Compound, Symmetry, System, Functional, Remark, Result
Mo2HfMnZn2Ba6O18, #71, -, r2SCAN+U, -, magnetic moment 0.00 μB/atom
VFeRuAl, F-43m, -, r²SCAN, -, shear modulus 144 GPa; Young's modulus 362 GPa
Zr-Al compound ZrAl2, #65, -, r²SCAN, -, magnetic moment 0.00 μB/atom
Be3AlN3 (beryllium aluminum nitride), #194, -, r²SCAN, -, formation energy -1.26 eV/atom
Li3NbO4 (lithium niobium oxide), #121, "ion: H, by: interstitial, directions: 3", a learned potential (on structures that it relaxed and DFT didn't), -, "migration barrier for interstitial H in all three directions, by a learned potential 0.42 eV"
(0 2 3)-oriented B4O3N2 surface, #8, -, r²SCAN, -, surface energy 1.79 J/m2
Ga2S3 (gallium sulfide), #36, -, DD-r2SCANH with spin-orbit coupling, -, excess of the least direct gap over the band gap by DD-r2SCANH 0.00 eV
Ni6SnTe2 (nickel tin telluride), #107, -, PBEsol, -, density 9.06 g/cm³; energy above competing phases 6 meV/atom; states at Fermi level 0.59 per eV per atom
Ti4GaSe4S4, #216, -, r²SCAN, -, density 4.21 g/cm³; energy above competing phases 11 meV/atom; cohesive energy 4.70 eV/atom
Sr2Ca3C3P2, Pnma, (010) surface, r²SCAN, "on (010), N next to Ca and Sr, H to P", energy of NH3's fragments side by side in r2SCAN -1.14 eV
ThFe2B2 (thorium iron boride), #70, "(1 1 0) face, nonmagnetic calculation", r²SCAN, -, surface energy 2.10 J/m2
Na6Pt2Te3 (sodium platinum telluride), #191, -, r2SCAN+rVV10, -, formation energy -0.54 eV/atom
Cd15PbGe8Si8P32, P-4, -, r2SCANh, -, calculated band gap with spin-orbit coupling 1.07 eV; density 4.36 g/cm³
Tc5Ge2As5, #118, -, r2SCAN+rVV10, -, formation energy -0.27 eV/atom
Ca2La3Ge3, P63/mcm, -, PBEsol, the magnetic order is undecided, magnetic moment 0.08 μB/atom
Cu6Hf16Y4Ca8BaTe12Se, #123, -, r²SCAN, -, volume 25.7 Å³/atom